Simulation summary

Ra₂LaSbO₆ (R-3) / hybrid DFT (HSE06) / theoretical smallest direct gap: 5.605 eV
Hf₄Nb₄Ni₃Pd (I4mm) / HISS (remark: doubtful: it includes the strain energy of another functional's geometry) / energy of mixing from HfNbPd and HfNbNi in the P4/nmm structure: 10.49 meV/atom
KSrHgSb (F-43m) / PET-MAD-S 1.6 (machine-learned potential) / formation energy: -0.75 eV per atom
ZnSnSSe (R-3m) / DFT (LDA) / theoretical band gap: 0.00 eV
TiNb₂Al₉ (Fmmm) / DFT (r2SCAN) / lowest optical phonon at the zone centre (negative if imaginary): 132.0 cm⁻¹
strontium plumbate (C2/m) / DFT (r2SCAN) / lattice constant a: 12.38 Å / lattice constant b: 3.969 Å / lattice constant c: 6.718 Å / density: 6.915 g/cm³ / mean distance to the nearest neighbour: 2.194 Å / β of the conventional cell: 94.36 ° [experiment: SrPbO3 (orthorhombic distorted perovskite, Pnma): density = 7.79 g/cm³]
Hf₃Si (Pm-3m) / DFT (LDA) / formation energy: -0.37 eV per atom
W₃Fe₅ (P4/mmm), P = 4.5 GPa / DFT (r2SCAN) / lowest optical phonon at the zone centre (negative if imaginary): 83.94 cm⁻¹